Computed values

At the r2SCAN level, NiTi6Sb2 (P-62m) shows a ρλ along the worst axis of 103 ×10⁻¹⁶ Ω m².
According to r2SCAN + SOC, Ga27As25N2 (P1) has a spin-orbit split-off energy of 0.29 eV, a spin-orbit-induced spin splitting in the valence band of 0.00 meV, a VB spin-splitting coefficient α of 0.28 eV Å, a SOC-induced conduction-band spin splitting of 0.00 meV and a conduction-band spin-splitting coefficient α of 0.25 eV Å.